Simulation summary

When S-site Cl in the core of the 30° S-core Shockley partial in ZnS [F-43m, #216] (Burgers vector 1/6⟨112⟩, line along ⟨110⟩, glide plane (111), core structure: glide set, unreconstructed, one defect per 15.2 Å of line) is calculated with dielectric-dependent r²SCAN hybrid on r²SCAN geometries (remark: the same calculation in r2SCAN missed its lab check in Si; includes the potential of a charged line, which depends on the cell), the binding energy to the dislocation (positive if they attract, charge +1) is 1.46 eV.

We ran GGA-PBEsol on polar orthorhombic (Pca21) ZrO2 with uncompensated vacancies on 3.12% of the O sites ((001) film at -2% biaxial strain, Zr32O62 cell, uniform polarization reversal with oxygen crossing the cation planes, through Pbcm) (remark: the same calculation in r2SCAN+rVV10 missed its lab check; real films switch at far lower fields) and found that its intrinsic coercive field from the path's steepest slope (forward) is 15.8 MV/cm and its intrinsic coercive field from the path's steepest slope (backward) is 15.6 MV/cm.

When the band of the rock of CH3 bonded to Si (mixed with the antisymmetric Si-C stretch of CH3 bonded to Si; the 2nd highest in wavenumber of 3 such; 2 modes per cell) at the reacting site after the step O-H* + SiMe3(NMe2) → O-SiMe3* + HNMe2 on GaAs(110) slab with a single H adsorbed on every top-layer As and a single OH on every top-layer Ga (slab model with a cell area of 1.4 nm²) is calculated with GGA-PBEsol (remark: not checked against measurements; the product may have lower forms; rough, from few k-points), the infrared intensity (per cell, summed over both in-plane directions) is 82 km/mol.

When Si diffusion along the (11-22)[1-100] symmetric tilt grain boundary in hcp Ru is calculated with GGA-PBEsol (remark: the same calculation in r2SCAN missed its lab check), the migration barrier of the pair of substitutional Si and a vacancy on Ru sites (along [1-100]) is 1.86 eV, the migration barrier of the pair of substitutional Si and a vacancy on Ru sites (along [11-2-3]) is 1.59 eV, the migration barrier of the Si interstitial or interstitialcy (along [1-100]) is 3.26 eV and the migration barrier of the Si interstitial or interstitialcy (along [11-2-3]) is 2.89 eV.

We ran r²SCAN on InP [P6<sub>3</sub>mc, #186] (hexagonal wurtzite, tensile loading parallel to [2-1-10], cell otherwise free to deform) (remark: this method missed its lab check) and found that its ideal tensile strength (first peak of the true stress) is 11.3 GPa and its ratio of the ideal strength to the Young's modulus is 0.122.

When interstitial fluorine just below the silicon-terminated (10-12) surface of TaSi<sub>2</sub> (least tightly bound of 10 adsorbed F per cell (9.8 per nm²), incorporated at its most favorable site 2.15 to 4.3 Å into the slab, with the others kept on the surface) is calculated with rev-vdW-DF2 (remark: the layer reconstructs the surface, and other reconstructions may be lower; metastable, as a structure with a displaced host atom lies lower), the height of F above the clean surface's top atoms is -3.57 Å, the distance from F to the nearest Si is 1.77 Å, the distance from F to the nearest Ta is 2.26 Å, the distance from F to the nearest other F of the layer is 5.30 Å and the Bader charge of F is -0.95 e.

We ran harmonic transition-state theory on r²SCAN+rVV10//rev-vdW-DF2 on the reaction Hf(N(CH3)2)3(NH3)(Cp)* → Hf(N(CH3)2)3(Cp)* + NH3* on Hf/N-terminated HfN(100) (remark: the same calculation in rev-vdW-DF2 missed its lab check on barriers) and found that its log10 of the forward rate constant in s⁻¹ (200 °C) is 11.3, its log10 of the forward rate constant in s⁻¹ (300 °C) is 11.6, its log10 of the forward rate constant in s⁻¹ (400 °C) is 11.7 and its log10 of the backward rate constant in s⁻¹ (300 °C, per site at unit coverages) is 6.1.

We ran r²SCAN on an O atom (bonded to 2 Ga and 1 Zn; 2.83 Å from the defect) at interstitial H (charge -1; as H on metal; nearest metals Ga at 1.6 Å, Ga at 2.7 Å, Zn at 2.8 Å, Zn at 3.0 Å and Ga at 3.0 Å) in amorphous Ga-Zn-O with Ga:Zn = 2:1 (remark: not checked against measurements; a learned potential made the glass; usually not the lowest form at this charge; includes a lasting rearrangement of the glass; without the cell's charged background, about 0.2 eV higher per unit of positive charge; with the core hole its sign may differ) and found that its initial-state O 1s binding-energy shift (relative to its element's mean in the defect-free film) is -0.32 eV and its initial-state O 1s binding-energy shift (relative to the same atom without the defect) is -0.09 eV.

When an O vacancy with added N near the interface of amorphous La2O3 on amorphous SiO2 (0.5 Å into the amorphous La2O3 from interface 1) is calculated with HISS (remark: one site in one model; not checked against measurements), the passivation reaction energy (negative if exothermic) exchanging atoms with N2 molecules (Fermi level at mid-gap of amorphous La2O3) is -0.69 eV and the passivation reaction energy (negative if exothermic) from NH3, releasing 3/2 H2 (Fermi level at mid-gap of amorphous La2O3) is 0.53 eV.

When the band of the antisymmetric Si-O stretch of O bonded to La and two Si (one mode per cell) at the reacting site after the step La-O-H* + Hf(NMe2)4 → La-O-Hf(NMe2)3* + HNMe2 (earlier: LaCp3 binds at O-H and loses Cp as CpH, then H2O replaces the grafted group's Cp with OH, releasing CpH (twice)) on α-cristobalite SiO2(101) with 4.9 single silanols per nm² (1.6 nm² cell) is calculated with GGA-PBEsol (remark: another conformer than in r2SCAN+rVV10; other bonds also changed, which the equation doesn't show; the product may have lower forms), the mean length of the stretching bonds is 1.650 Å.

We ran PBEsol on r²SCAN geometries on an additional indium atom in the amorphous La<sub>2</sub>Si<sub>2</sub>O<sub>7</sub> matrix (total charge +3, E<sub>F</sub> halfway between the band edges, sample mean over cells with the metal at each cell's lowest-energy site) (remark: not checked against measurements; a learned potential made the glass) and found that its solution energy (against bulk In) is 1.22 eV and its solution energy (against a free In atom) is -1.51 eV.

We ran PBEsol on rescaled r²SCAN geometries on an unsupported (110) film with a thickness of 0.44 nm, made of Ru<sub>2</sub>Al<sub>3</sub> [I4/mmm, #139] (2-atomic-layer-thick film) (remark: functionals differ widely on its moments) and found that its density of states at the Fermi level is 0.870 states/(eV atom).

We ran RPBE on rescaled r²SCAN geometries on F migration by the interstitial mechanism in Ta2AlC [P63/mmc] (remark: not checked against measurements) and found that its migration barrier for diffusion within the (001) plane (without zero-point energy) is 1.38 eV and its migration barrier for diffusion within the (001) plane (with zero-point energy from r2SCAN) is 1.37 eV.

When AlP (F-43m) with Ge on 6.25% of the P sites (1.5×10²¹ cm⁻³) (periodic array of neutral dopants, at the undoped r2SCAN lattice, no spin-orbit coupling) is calculated with TASK on r²SCAN geometries (remark: not checked against measurements), the theoretical band gap of the undoped host is 2.492 eV.

We ran ωB97M-V//ωB97X-D3(BJ) on the gas-phase protolysis WO(NH2)2Cl2 + NH3 → WO(NH2)3Cl + HCl (remark: this method missed its lab check on activation energies) and found that its activation enthalpy at 298 K (from separated reactants, singlet path) is 33.0 kJ/mol.

We ran r²SCAN+rVV10 with HSE06 band edges on Ga-site Cr (Cr<sub>Ga</sub>) in GaAlSb<sub>2</sub> [P-4m2, #115] (atomically ordered alloy, growth limit most favourable to defect formation, chromium and gallium chemical potentials of -0.13 and -0.24 eV, respectively, measured from the elements) (remark: not checked against measurements) and found that its formation energy with Fermi level at valence band top (charge 0) is 1.58 eV, its formation energy with Fermi level at valence band top (charge -1) is 2.17 eV, its formation energy with Fermi level at valence band top (charge -2) is 3.26 eV and its formation energy with Fermi level in mid gap is 1.58 eV.

When AlH(CH3)Cl adsorbed on Al/Ru-terminated RuAl(110) is calculated with rev-vdW-DF2, the zero-point energy change on adsorption is 0.02 eV, the net Bader charge on the adsorbate is 0.20 e, the work function change on adsorption (one adsorbate per 1.01 nm²) is 0.00 eV and the highest harmonic wavenumber of the adsorbate is 3013 cm-1.

When Ni<sub>30</sub>Al<sub>45</sub>N<sub>25</sub> in the amorphous state (quenched from the melt) is calculated with LDA on PBEsol geometries (remark: its elements have begun to separate, so it may depend on the cell's size; not fully relaxed; a learned potential made the glass), the density of states at the Fermi level is 0.31 states/(eV atom).

We ran r²SCAN+rVV10 on the band of the C-H stretch of CH bonded to two C (5 modes per cell) at the reacting site after the step Si-H* + SiPh(OMe)3 → Si-SiPh(OMe)2* + MeOH on H–Si(100)(2×1) with one Si–H bond per dimer atom (slab model with a cell area of 1.2 nm²) (remark: the product may have lower forms) and found that its mean length of the stretching bonds is 1.086 Å and its Cartesian force constant between the bond's two atoms (along the bond) is 31.9 eV/Å².

When Na on Nb's site in NbB2 [P6/mmm] is calculated with r²SCAN, the Bader charge of Na is 0.79 e, the magnetic moment of Na is 0 μB, the relaxation volume is 0.4 Å³, the shortest Na-B distance is 2.44 Å and the shortest Na-Nb distance is 3.10 Å.

We ran ωB97X-D3(BJ) on the gas-phase abstraction Cu(P(CH3)3)(acac) + CH3 → Cu(P(CH2)(CH3)2)(acac) + CH4 (acac: acetylacetonate) and found that its Hirshfeld charge on the Cu in the first product is 0.46 e, its C-H distance (new bond in the second product) is 1.10 Å, its C-H Mayer bond order (new bond in the second product) is 1.00 and its Hirshfeld charge on the C in the second product is -0.17 e.

We ran r²SCAN on Y at the Σ5 (001) twist GB in fcc Cu (solute coverage of one atom per 0.64 nm²) (remark: only its sign was checked against measurements) and found that its Rice-Wang change in the work of separation per solute atom (negative if embrittling) (solute at its most stable site on either fracture surface) is -0.75 eV and its change in the work of separation per area (solute at its most stable site on either fracture surface) is -0.19 J/m².

When an H atom (neighbours In at 1.94 Å (which has 5 O), In at 1.99 Å (5 O); nearest O at 2.71 and 2.74 Å) at an O vacancy holding two H (charge 0; as two H on metals; the missing O was bonded to 4 In; nearest metals In at 2.1 Å, In at 2.2 Å, In at 2.4 Å, In at 2.6 Å and In at 3.8 Å) in amorphous In-Ga-Zn-O (In:Ga:Zn = 3:1:1) is calculated with HSE06 on r²SCAN geometries (remark: such values missed their lab check, which had only other elements; a learned potential made the glass; the structure isn't a minimum in HSE06), the quadrupole coupling C_Q of ²H is 0.052 MHz and the field-gradient asymmetry η is 0.18.

We ran PBEsol (partly with r²SCAN force constants) + T-matrix and Boltzmann transport on C-site Li (Li<sub>C</sub>) in 3C-SiC (1 × 10²⁰ defects per cm³ in the +1 charge state, 2 unpaired spins each, lithium displaced to an interstitial-like position next to its vacated site, excluding scattering by free carriers) (remark: the same calculation in r2SCAN missed its lab check on dopants that give free carriers; the defect's scattering is probably a little low; leaves out scattering by the defect's spin or reorientation; from a small supercell, whose images affect the defect strongly; rough, as an atom is too loosely held to be harmonic; sensitive to a small gap between the defect's levels) and found that its mean phonon-defect scattering rate from the force-constant change alone (2 THz) is 28 ns⁻¹, its mean phonon-defect scattering rate from the force-constant change alone (3 THz) is 67 ns⁻¹, its mean phonon-defect scattering rate from the force-constant change alone (4 THz) is 280 ns⁻¹, its mean phonon-defect scattering rate from the force-constant change alone (6 THz) is 170 ns⁻¹, its mean phonon-defect scattering rate from the force-constant change alone (8 THz) is 150 ns⁻¹ and its mean phonon-defect scattering rate from the force-constant change alone (12 THz) is 170 ns⁻¹.

We ran r²SCAN+rVV10 on SiMe3(NMe2) adsorbed on bare β-Si3N4(10-10) (coverage 0.76 per nm², intact) (remark: not checked against measurements; a bond of the surface opens) and found that its adsorption energy (negative if bound) is -3.07 eV.

When an O atom (bonded to 1 Ga and 2 Zn; 2.82 Å from the defect) at an O vacancy holding two H (charge 0; as two H on metals; the missing O was bonded to 1 Ga and 3 Zn; nearest metals Zn at 1.6 Å, Ga at 2.0 Å, Zn at 2.2 Å, Zn at 2.3 Å and Ga at 3.3 Å) in amorphous Ga-Zn-O with Ga:Zn = 1:5 is calculated with r²SCAN (remark: such values missed their lab check; a learned potential made the glass), the quadrupole coupling C_Q of ¹⁷O is 4.83 MHz and the field-gradient asymmetry η is 0.38.

We ran RPBE on an O vacancy near the interface of SiO2 on the polar faces of Al0.25Ga0.75N (1.1 Å into the amorphous SiO2 from interface 2, the N face, (000-1), of Al0.25Ga0.75N against SiO2, total charge 0, reaction: Si-Si + H2O → Si-OH + H-Si) (remark: one path at one site in one model; the bonds that change differ from those named; an end point may not be fully relaxed; the path dips below its end; not checked against measurements) and found that its energy of the final state relative to the neutral site alone and H2O in the gas is 0.52 eV.

We ran LDA on Cr-doped monoclinic Hf<sub>0.5</sub>Zr<sub>0.5</sub>O<sub>2</sub> (P21/c) with Cr on 18.8% of cation sites and charge-compensating vacancies on 4.69% of O sites (zero stress, one Hf<sub>13</sub>Zr<sub>13</sub>Cr<sub>6</sub>O<sub>61</sub> special quasirandom structure (SQS)) (remark: not checked against measurements) and found that its middle edge of the pseudocubic cell is 5.053 Å and its longest edge of the pseudocubic cell is 5.211 Å.

We ran LAK ΔSCF on r²SCAN geometries on a Ga atom (with a share of the trapped electrons; neighbours O at 1.85, 1.85 and 2.00 Å; nearest metal Ga at 2.43 Å; 1.7 Å from the defect) at an O vacancy (charge 0; the missing O was bonded to 1 In and 2 Ga; nearest metals Ga at 1.1 Å, Ga at 1.7 Å, In at 2.6 Å, In at 3.0 Å and Zn at 3.3 Å) in amorphous In-Ga-Zn-O (In:Ga:Zn = 2:1:1) (remark: not checked against measurements; a learned potential made the glass) and found that its core-level Ga 2p binding-energy shift (relative to its element's mean in the defect-free film) is -0.55 eV.

When a single Ti adatom at a close-packed step of fcc Co(100) is calculated with RPBE (remark: the same calculation in r2SCAN+rVV10 missed its lab check on metal adatoms), the adsorption energy at the step's foot, from the free atom (negative if bound) is -5.314 eV.

We ran PBEsol on HSE06 geometries on Hf-site Sb (Sb<sub>Hf</sub>) in zircon-type HfSiO<sub>4</sub> (charge 0, spin 1/2, about D2d symmetry, nucleus: Si with 4 O at 1.62 to 1.63 Å, 3.63 Å from the atom with the most spin, mean of 4 alike) (remark: this charge is never the stable one; the isotropic part lacks core polarization) and found that its isotropic ²⁹Si hyperfine coupling a is -14.5 MHz and its axial ²⁹Si hyperfine coupling b (A∥ = a + 2b) is -1.57 MHz.

We ran r²SCAN on Si-site Nb (Nb<sub>Si</sub>) in TiSi<sub>2</sub> [Cmcm, #63] (most stable of the symmetry-inequivalent sites) and found that its Bader charge of Nb is 0.45 e, its magnetic moment of Nb is 0 μB, its relaxation volume is 10.0 Å³, its shortest Nb-Si distance is 2.62 Å and its shortest Nb-Ti distance is 2.67 Å.